Relaxed structures from a DFT study of the gas-phase protolysis SiH(CH3)3 + PH3 → CH3SiH(CH3)PH2 + CH4

They can include metastable forms and fragments. Learned potentials proposed many of the starting structures.

A free molecule (2 C, 9 H, 1 P and 1 Si atoms, singlet), relaxed in ωB97X-D3(BJ):
13
pbc="F F F"
C 1.577 0.034 -0.88
H 1.388 -0.923 -1.393
H 2.448 -0.102 -0.22
H 1.837 0.783 -1.643
Si 0.074 0.562 0.102
H 0.329 1.885 0.741
C -0.333 -0.699 1.422
H 0.511 -0.822 2.121
H -0.545 -1.68 0.967
H -1.218 -0.395 2.003
P -1.62 0.878 -1.343
H -1.836 -0.512 -1.546
H -2.611 0.99 -0.332
